Computed values

crystal & method & remark & result \\
\hline
the reaction CH3O* → HCHO* + H* on Mo(110) & harmonic transition-state theory on r2SCAN+rVV10//rev-vdW-DF2 & the same calculation in rev-vdW-DF2 missed its lab check on barriers & base-10 logarithm of the forward reaction rate constant in s⁻¹ at 200 °C 5.0; base-10 logarithm of the forward reaction rate constant in s⁻¹ at 300 °C 6.3; base-10 logarithm of the forward reaction rate constant in s⁻¹ at 400 °C 7.3; log10(k$_{rev}$/s⁻¹) at 300 °C, per site at unit coverages 2.6 \\
the reaction CH3C(CH2)CH3* → CH3C(CH2)CH2* + H* on Ru(10-15) & harmonic transition-state theory on optB88-vdW//rev-vdW-DF2 & the same calculation in rev-vdW-DF2 missed its lab check on barriers & base-10 logarithm of the forward reaction rate constant in s⁻¹ at 200 °C 11.6; base-10 logarithm of the forward reaction rate constant in s⁻¹ at 300 °C 11.8; base-10 logarithm of the forward reaction rate constant in s⁻¹ at 400 °C 12.0; log10(k$_{rev}$/s⁻¹) at 300 °C, per site at unit coverages 6.4; log10 of the reactive sticking coefficient at 300 °C 0.0 \\
bond scission of adsorbed CH$_2$CH$_2$I that gives C$_2$H$_4$* and I* on iridium (111) & harmonic transition-state theory on RPBE//rev-vdW-DF2 & - & base-10 logarithm of the forward reaction rate constant in s⁻¹ at 200 °C 12.3; base-10 logarithm of the forward reaction rate constant in s⁻¹ at 300 °C 12.5; base-10 logarithm of the forward reaction rate constant in s⁻¹ at 400 °C 12.7; log10(k$_{rev}$/s⁻¹) at 300 °C, per site at unit coverages 0.9 \\
the reaction cyclo[CH(O)CHCHCHCH]* → (Cp)* + O* on Rh(111) & harmonic transition-state theory on rev-vdW-DF2 & this method missed its lab check on barriers & base-10 logarithm of the forward reaction rate constant in s⁻¹ at 200 °C 7.3; base-10 logarithm of the forward reaction rate constant in s⁻¹ at 300 °C 8.3; base-10 logarithm of the forward reaction rate constant in s⁻¹ at 400 °C 9.0; log10(k$_{rev}$/s⁻¹) at 300 °C, per site at unit coverages -0.8 \\